vanadium ruthenium telluride VRuTe3 [R-3]
functional: DFT (PBEsol)
remark: doubtful: the cell and its end members may not have kept one structure
mixing energy relative to Ru2Te3 and V2Te3 in the R-3 structure: -18.54 meV atom⁻¹

V-Ni-Ga compound VNiGa [I4mm], (110) slab, film 3.8 angstroms in thickness
functional: vdW-DF3-opt1
remark: doubtful: it includes the strain energy of another functional's geometry
surface energy: 2.0 J/m²

tantalum tungsten nitride TaWN [P4/nmm], (100) slab, film 6.1 angstroms in thickness
functional: hybrid DFT (HSE06)
remark: doubtful: it includes the strain energy of another functional's geometry
surface energy: 3.7 J/m²

indium gallium nitride In5GaN6 [Cm], O replacing N (site 6 of 6), 8.33% O-doped
functional: DFT (r2SCAN)
unit cell dimension a: 12.88 Å
b: 3.500 Å
lattice constant c: 8.269 Å
doped-site bond distance d_avg, averaged over the 4 nearest neighbours: 2.203 Å
relative change in volume per atom: 1.155 %

In-Ga-Bi compound In6GaBi2, film, in (001) orientation,, roughly 8 angstroms thick, using the ordered phase's crystallographic axes, outermost indium atoms replaced by mercury
functional: N12-SX
remark: doubtful
near-Fermi-level density of states (DOS, window half-width ≈ 0.2 eV): 0.313 states/eV per atom

Sc-Ru-Ga compound Sc6RuGa2 [P-62m], (10-10) slab, film 6.6 angstroms in thickness
functional: PBEsol+DMFT
computed band gap: 0.0 eV

BaAg3In4 [P4/mmm], Al substituting for In, 6.25% Al
functional: DFT (r2SCAN)
unit cell dimension a: 4.740 Å
lattice constant c: 9.113 Å
doped-site bond distance d_avg, averaged over the 4 nearest neighbours: 2.737 Å
relative change in volume per atom: -0.607 %

zirconium molybdenum nitride Zr2MoN3 [C2/m], neutral N monovacancy (site 2 of 4), vs. pure elements, 36 atoms/cell
functional: DFT (PBEsol)
defect formation enthalpy ΔH_f: 2.7 eV

kesterite-type CZGeS, Ag replacing Zn, site fraction 1/4
functional: DFT (r2SCAN)
unit cell dimension a: 5.304 Å
lattice constant c: 10.66 Å
doped-site bond distance d_avg, averaged over the 4 nearest neighbours: 2.466 Å
relative change in volume per atom: 1.119 %

SrBa3S2H4 [Cm]
functional: PET-MAD-S 1.6 (machine-learned potential)
aggregate shear-wave velocity V_S: 2.680 km s⁻¹
θ_D from elastic constants: 304.1 K

In8Te3Se3S2 [Pm], neutral S-on-In antisite (site 8 of 8), 32-atom cell, from the pure elements
functional: BEEF-vdW
remark: doubtful: it includes the strain energy of another functional's geometry
defect formation enthalpy ΔH_f: 1.5 eV

ScAsS3 [P2_1/m]
functional: HSE06+D3(BJ)
directionally averaged hole effective mass (harmonic mean): 0.580 mₑ
Hill-averaged shear modulus G_H: 24.58 GPa
aggregate Young's modulus Y (VRH): 62.27 GPa
maximum phonon frequency at Γ (simulation cell): 383.2 cm-1
Poisson's ratio (Voigt–Reuss–Hill average): 0.267

Ti3WIr2 [P4/mmm], (101) surface, 8.8 Å film
functional: PET-OMat-S (machine-learned potential)
surface energy: 2.6 J/m²

Cd3PI3 [Pm], Ga replacing Cd (site 2 of 3), site fraction 1/12
functional: RS-DDH
computed widest DOS gap near the Fermi level E_F: 1.152 eV
computed HOMO-LUMO energy gap ΔE_HL: 1.025 eV
net spin magnetic moment per cell: 1 Bohr magnetons
largest local spin magnetic moment μ_spin: 0.244 Bohr magnetons

magnesium platinum gallium germanide Mg4Pt2GaGe, film, in (11-20) orientation,, roughly 11 angstroms thick, using the ordered phase's crystallographic axes, outermost magnesium atoms replaced by silver
functional: hybrid DFT (HSE06)
computed band gap: 0.0 eV

vanadium gold sulfide V2AuS4 [Imm2]
functional: WC
remark: doubtful: it includes the strain energy of another functional's geometry
formation energy per atom: -0.8 eV per atom

germanium disulphide [P2_1/c]
functional: r2SCAN+D3(BJ)
Hill-averaged shear modulus G_H: 8.94 GPa
aggregate Young's modulus Y (VRH): 22.74 GPa
Poisson's ratio (Voigt–Reuss–Hill average): 0.272
experimental value: GeS2 (amorphous): shear modulus = 8.9 GPa, Young's modulus = 20 GPa

La3AuGa2 [P4/mmm]
functional: DFT (PBEsol)
formation energy per atom: -0.6 eV per atom

Ti4Al8Mg4SO23 [P1]
functional: optB88-vdW
computed widest DOS gap near the Fermi level E_F: 2.429 eV
computed HOMO-LUMO energy gap ΔE_HL: 2.429 eV

tantalum tungsten nitride TaW3N4 [Pmm2], neutral Ta monovacancy, supercell of 32 atoms
functional: DFT (r2SCAN)
near-Fermi-level density of states (DOS, window half-width ≈ 0.4 eV): 0.385 states/eV per atom

nickel gold carbide Ni3AuC [Pm-3m], neutral antisite Ni on the C sublattice, supercell of 35 atoms
functional: DFT (PBEsol)
near-Fermi-level density of states (DOS, window half-width ≈ 0.4 eV): 0.811 states/eV per atom
net spin magnetic moment per cell: 0.000 Bohr magnetons
largest local spin magnetic moment μ_spin: 0.000 Bohr magnetons

Fe-Ir-Ni compound Fe2Ir5Ni2, film, in (001) orientation,, roughly 11 angstroms thick, using the ordered phase's crystallographic axes, outermost iron atoms replaced by ruthenium
functional: vdW-DF-C09
near-Fermi-level density of states (DOS, window half-width ≈ 0.2 eV): 1.300 states/eV per atom
spin polarization near the Fermi level: 1.96 %
largest local spin magnetic moment μ_spin: 2.305 Bohr magnetons

WMoSe2Te2 [C2/m], sheet, 1 layer
functional: r2SCAN+D3(BJ)
remark: doubtful
ionization potential (IP): 5.6 eV

AlFe19Si12 [Amm2]
functional: DFT (r2SCAN)
unit cell dimension a: 9.301 Å
b: 11.71 Å
lattice constant c: 6.681 Å

ordered Sn0.25Ge0.625Si0.125 [Pm], neutral Sn monovacancy (next to 2 Ge and 2 Si), supercell of 32 atoms
functional: DFT (PBEsol)
near-Fermi-level density of states (DOS, window half-width ≈ 0.4 eV): 0.264 states/eV per atom

Pd2GeO6, freestanding sheet
functional: hybrid DFT (HSE06)
E_vac − E_CBM: 5.9 eV

Pt-Ni-Cu-Al compound Pt2Ni2Cu5Al [C2], (100) slab, film 8.4 angstroms in thickness
functional: DFT (r2SCAN)
work function: 5.0 eV

magnesium mercury zinc sulfide MgHg3Zn2S6 [Cm], neutral antisite Hg on the Zn sublattice (site 2 of 2), supercell of 36 atoms
functional: WC
computed widest DOS gap near the Fermi level E_F: 0.801 eV
computed HOMO-LUMO energy gap ΔE_HL: 0.801 eV

GaSe [P-6m2], Li substituting for Se (site 1 of 2), 1 in 16
functional: r2SCAN+D3(BJ)-ATM
remark: doubtful
ΔE_sub: 2.4 eV

Ti-Rh-Co-Zn compound TiRhCoZn [F-43m], (110) slab, film 8.3 angstroms in thickness
functional: DFT (r2SCAN)
surface energy: 2.3 J/m²

HfTa4Si3 [I4/mcm], (101) surface, 9.0 Å film
functional: DFT (r2SCAN)
surface energy: 2.0 J/m²

La8As4PSe3 [R-3m], neutral As vacancy (site 2 of 2), 32-atom cell, from the pure elements
functional: SCAN+rVV10
remark: doubtful: it includes the strain energy of another functional's geometry
defect formation enthalpy ΔH_f: 4.5 eV